First-principles data

wurtzite ZnO with Cd on 25% of the cation sites, (0001) film at -2% biaxial strain, one quasi-random Zn36Cd12O48 cell, uniform polarization reversal through the layered hexagonal structure by r²SCAN+rVV10 -> cell volume per cation at the saddle point 21.20 Å³, c/a at the transition state 1.422, calculated band-gap energy (at the transition state) 0.69 eV